Computed values

compound	symmetry	functional	remark	result
LiMnRuO$_{6}$	C2, monoclinic	HSE06	-	calculated least direct gap 1.58 eV
CoIr$_{3}$	P6$_{3}$/mmc, hexagonal	HSE06	-	calculated band gap 0.00 eV
Ti$_{5}$Si	R32, rhombohedral	r²SCAN	metallic, and in good metals electrons carry most of the heat	bulk over shear modulus 2.49; longitudinal sound speed 6.57 km/s; transverse sound speed 3.36 km/s; mean sound speed 3.77 km/s; Debye temperature 444 K; minimum lattice thermal conductivity 1.2 W/(m K)
HfAl2Ge	I4/mmm	r²SCAN	-	interband ε2 (3 eV) 28; interband ε2 (5 eV) 11
AgIn$_{5}$Ga$_{2}$	Cmcm, orthorhombic	r²SCAN	-	energy of formation 0.05 eV/atom
Ba$_{2}$LaNpO$_{6}$	P2$_{1}$/c, monoclinic	r²SCAN	-	sizes of spin moments (with spin-orbit coupling, Np) 1.69 μB
Sr2CaYTe4	P2/m	r2SCAN+rVV10	-	resistivity times mean free path along worst axis 39.6 ×10⁻¹⁶ Ω m²
Sr6BiSb2P	P21/c	r2SCAN+rVV10	-	nearest neighbours (Sr–P) 2.97 Å; nearest neighbours (Sr–Bi) 3.24 Å; nearest neighbours (Sr–Sb) 3.30 Å